When the reaction MoHCp(CO)3* → MoH(cyclo[CCHCHCHCH])(CO)3* + H* on Mo(110) is calculated with harmonic transition-state theory on RPBE//rev-vdW-DF2 (remark: a much lower path may exist; it probably has a faster way to split), the log10(k_1/s⁻¹), forward step, T = 200 °C is -5.7, the log10(k_1/s⁻¹), forward step, T = 300 °C is -2.2, the log10(k_1/s⁻¹), forward step, T = 400 °C is 0.2, the log₁₀(k_−1/s⁻¹), reverse step, per site with θ = 1 for each reacting adsorbate, T = 300 °C is -3.4 and the base-10 logarithm of the reactive sticking coefficient at 300 °C is 0.0.
We ran harmonic transition-state theory on rev-vdW-DF2 on MoO2(NH)Br2* dissociation to MoO2Br2* + NH* on β-Mo2N(001) (Mo/N termination) (remark: this method missed its lab check on barriers) and found that its log10(k_1/s⁻¹), forward step, T = 200 °C is -0.3, its log10(k_1/s⁻¹), forward step, T = 300 °C is 2.1, its log10(k_1/s⁻¹), forward step, T = 400 °C is 3.8 and its log₁₀(k_−1/s⁻¹), reverse step, per site with θ = 1 for each reacting adsorbate, T = 300 °C is -9.7.